Computed values

| Formula | Symmetry | Theory | Remark | Energy of mixing ΔE_mix (reference states: Zr4Ru and Nb4Ru, both in space group R-3m) [meV per atom] |
|---|---|---|---|---|
| Zr3NbRu | No. 160 | MS-PBEl | doubtful: it includes the strain energy of another functional's geometry | 7.864 |